When WSe2, doped with 10^20.6 cm⁻³ Nb, grown at 1100 °C with anion share 0.6 is calculated with HSE06 defect energies with mass action, the log10 of the free hole concentration p in cm⁻³ is 20.60, the log₁₀ solid solubility (cm⁻³) is 21.03 and the supersaturation of the dopant is -0.291 eV.
When the (201) surface of Th2Ir2Pb (space group P4/mbm) is calculated with RPBE (remark: on (201), nearest to Ir and Th), the dissociative adsorption barrier of gas-phase N2 (RPBE) is 1.55 eV, the ΔE‡(N2* dissociation, RPBE) is 1.65 eV, the N2 dissociation TS energy (RPBE) is 1.55 eV and the E_ads(dissociated N2, adjacent fragments, RPBE) is 0.12 eV.
We ran r2SCAN+rVV10 on LiGaO2 (space group Pna21) and found that its formation energy from the elements is -2.25 eV/atom.
We ran PBEsol on Si: the Si(001) surface with 2 B, 1 Si and 3 H added, structure d45624 and found that its energy relative to the starting structure is -0.84 eV.
When Li2OsO5 (space group Cm) is calculated with r2SCAN+rVV10, the net magnetization is 0.00 Bohr magnetons per atom.
We ran spin-polarised PBEsol on Pt(substrate)/Co3/Pt1/Cu2 strained by −2% and found that its WF is 4.61 eV.
We ran ΔSCF with PBEsol on garnet phosphor {Ca9Y3}[Al3Mg3Sc2](Si12)O48 activated with cerium and found that its hν_em is 2.303 eV.
We ran a learned potential on LuY2Pt (space group Pnma) and found that its energy of the lowest competing structure found in a search relative to this crystal (both relaxed with a machine-learning potential, not DFT) is -7 meV/atom.
When the (001) surface of CsPt2Zn (space group Cmmm) (another cut) is calculated with DFT (PBE), the γ_surf is 0.46 J m-2.
We ran r2SCAN+rVV10 on CdI2-type VI2 and found that its cell volume per atom is 31.9 A^3/atom.
We ran r2SCAN meta-GGA on Ca2Mg3ZnN4 (space group P-3m1) and found that its net magnetization is 0.00 Bohr magnetons per atom.
We ran BEEF-vdW on Th2Ru2Al (space group C2/c) and found that its net magnetization is 0.00 Bohr magnetons per atom.